First-principles data

- gas-phase reaction GeCl$_{4}$ + CH$_{3}$SH → GeCl$_{3}$SCH$_{3}$ + HCl: ωB97X-D3(BJ) r(Ge–S) for the bond formed in the first product 2.16 Å, Mayer bond order of the new Ge-S bond in the first product 1.13, partial atomic charge (Hirshfeld) on Ge in product 1 0.38 e, H-Cl distance (new bond, second product) 1.28 Å, BO_Mayer(H–Cl) of the new bond in product 2 0.99